DFT results

rhombohedral Li₅HF₄ (space group R3̄m), +3% biaxial strain in the (0001) plane, other dimensions held / r2SCAN+rVV10 / calculated minimum direct energy gap 6.319 eV
monoclinic GaAlSSe₂ (space group Cc), -1.5% biaxial strain in the (001) plane / PBE0-1/3 / calculated minimum direct energy gap 4.617 eV / E_strained − E_unstrained 2.861 meV per atom / mean biaxial stress (tension positive) -1.320 GPa
rhombohedral ordered Al₀.₅Ga₀.₅N (space group R3m) / B1WC / calculated minimum direct energy gap 3.798 eV
hexagonal Ca₃Sr₃As₄P₂ (space group P6̄2m), on the lattice of Ba3Sr3As4P2 / HSE06 / calculated minimum direct energy gap 1.192 eV